Computed values

La-Ir-Pd compound La₂IrPd [Amm2, No. 38] | hybrid DFT (HSE06) | DOS within ~0.2 eV of EF: 0.504 states/eV per atom | Fermi velocity averaged over the Fermi surface: 5.535 10⁵ m/s
CoCu2In2 [P3m1] | DFT (r2SCAN) | DOS within ~0.2 eV of EF: 0.385 states/eV per atom | DOS spin polarization near EF: -29.35 %